{"compound": "Tl2AsHS4", "space_group": "P1, No. 1", "method": "HSE06", "computed bandgap energy [eV]": 2.47}
{"compound": "orthominasragrite (VO(SO4)·5H2O)", "method": "r²SCAN+U+rVV10", "computed bandgap energy [eV]": 3.15}
{"compound": "LaMg3Sb3", "space_group": "R-3", "method": "HSE06", "computed bandgap energy [eV]": 1.14}
{"compound": "Bi2TeO6", "space_group": "Cmce", "method": "HSE06", "computed bandgap energy [eV]": 2.84}
{"compound": "NaYSn2Cl8", "space_group": "P2/m, No. 10", "method": "r²SCAN+rVV10", "computed bandgap energy [eV]": 3.35}
{"compound": "Cr4(P4O13)(PO4)(P2O7)", "space_group": "P-1", "method": "r²SCAN+U", "computed bandgap energy [eV]": 0.00}
{"compound": "AcMoO3", "space_group": "Imma, No. 74", "method": "HSE06", "computed bandgap energy [eV]": 2.86}
{"compound": "BaPO3F", "space_group": "P21/c, No. 14", "method": "HSE06", "computed bandgap energy [eV]": 7.32}
{"compound": "CsRbSn2Sb2", "space_group": "P3m1", "method": "HSE06", "computed bandgap energy [eV]": 0.63}
{"compound": "MnCuP", "space_group": "Pnma, No. 62", "method": "HSE06", "computed bandgap energy [eV]": 0.49}
{"compound": "Ca2Pt2GaSn3", "space_group": "Cm", "method": "r2SCAN", "computed bandgap energy [eV]": 0.00}
{"compound": "Pb3Mg3(TeO6)(PO4)2", "space_group": "P321, No. 150", "method": "HSE06", "computed bandgap energy [eV]": 4.75, "measured": "band gap 4.96 eV (trigonal)"}
{"compound": "TaW2Se4S2", "space_group": "R3m, No. 160", "method": "HSE06", "computed bandgap energy [eV]": 0.00}
{"compound": "PbCu2(SeO3)3", "space_group": "P-1", "method": "r2SCAN", "computed bandgap energy [eV]": 1.35}
{"compound": "Cu2GeSe2S", "space_group": "Imm2", "method": "r2SCAN", "computed bandgap energy [eV]": 0.00}
{"compound": "Ba6O5Se", "space_group": "C2/m, No. 12", "method": "HSE06", "computed bandgap energy [eV]": 3.24}
{"compound": "NiMo6Te8", "space_group": "P1, No. 1", "method": "HSE06", "computed bandgap energy [eV]": 0.00}
{"compound": "Na6W6O19(SeO3)2", "space_group": "C2, No. 5", "method": "r2SCAN", "computed bandgap energy [eV]": 2.61}
{"compound": "SnNTe", "space_group": "P21/c, No. 14", "method": "HSE06", "computed bandgap energy [eV]": 0.92}
{"compound": "Cm6ZrO12", "space_group": "R-3, No. 148", "method": "HSE06", "computed bandgap energy [eV]": 0.00}
{"compound": "Hg2TeSe", "space_group": "I-42d", "method": "HSE06", "computed bandgap energy [eV]": 0.00}
{"compound": "CsAg3Br6", "space_group": "P1, No. 1", "method": "HSE06", "computed bandgap energy [eV]": 0.07}
{"compound": "KBaNpS4", "space_group": "I4mm, No. 107", "method": "HSE06", "computed bandgap energy [eV]": 1.51}
{"compound": "SrZn2As2", "space_group": "P-3m1, No. 164", "method": "GW (G0W0 from r²SCAN)", "computed bandgap energy [eV]": 1.25}